Computed values

| Formula | Space group | Method | ΔH_f [eV atom⁻¹] | observed |
|---|---|---|---|---|
| RbBe2ScAl6V2O18 | R-3m | r2SCAN meta-GGA | -3.07 | - |
| TiNbMoN3 | R3c | r2SCAN meta-GGA | -1.13 | - |
| MgZn2TeSe2 | Cmc21 | r2SCAN+rVV10 | -0.89 | - |
| Li6Be2O5 | C2 | r2SCAN meta-GGA | -2.23 | - |
| Nd11Se8S8 | P-4 | r2SCAN meta-GGA | -2.27 | - |
| Bi2HgO4 | P-1 | r2SCAN+rVV10 | -1.05 | - |
| La6W7O30 | R-3 | r2SCAN+U | -2.92 | - |
| InAlN2 | P1 | r2SCAN+rVV10 | -0.87 | - |
| Ba2Gd5Bi2Te5 | I4/mmm | r2SCAN meta-GGA | -1.52 | - |
| CuO (copper(II) oxide) | P-1 | r2SCAN+U+rVV10 | -0.80 | CuO (monoclinic, C2/c): formation enthalpy = -157.3 kJ/mol, or -0.8152 eV/atom |
| RbLaGeSeS3 | P21 | r2SCAN+rVV10 | -1.51 | - |
| Bi2S3 (bismuth(III) sulfide) | Pnma | HSE06+D3 | -0.43 | formation enthalpy = -143 kJ/mol, or -0.296 eV/atom (298 K) |
| Sn5Se9 | R-3m | r2SCAN+rVV10 | -0.40 | - |
| Ca3MgTe4 | Pm-3m | r2SCAN meta-GGA | -1.66 | - |
| K2CuH3 | P21/c | r2SCAN meta-GGA | -0.19 | - |
| Li2V7Si4S16 | P1 | r2SCAN+rVV10 | -1.12 | - |